Task: estimate the r2SCAN with spin–orbit coupling result for L21 AlCrCo₂.
Answer: Co orbital moment for magnetization along the a axis 0.015 μB